| compound | space group | case | theory | remark | surface energy per unit area [J m⁻²] |
|---|---|---|---|---|---|
| CsRbSe(100) slab | P4/nmm, No. 129 | 5.7 Å thick film | PET-OMAD-S+D3(BJ) (machine-learned potential) | - | 0.32 |
| InAlO3 | R3c | (11-20) surface, 10.4 Å film | PBE+D3 | doubtful: it includes the strain energy of another functional's geometry | 1.52 |